{"compound": "α-cristobalite SiO2(101) with 4.9 single silanols per nm²", "system": "S atom (in Cl2HHfS; bonded to H and Hf; accepting an H bond from O) of the adsorbed product of the step O-HfCl3* + H2S → O-HfCl2(SH)* + HCl (earlier: HfCl4 binds at O-H and loses Cl as HCl), coverage 0.61 per nm²", "method": "r2SCAN on r2SCAN+rVV10 geometries", "remark": "the product may have lower forms", "Bader charge of S (ground state) [e]": -0.49, "Bader charge of S (with the core hole, counting its charge) [e]": -0.27, "adsorbate's gain of Bader electrons with the core hole (which overstates the charge transfer)": 0.16}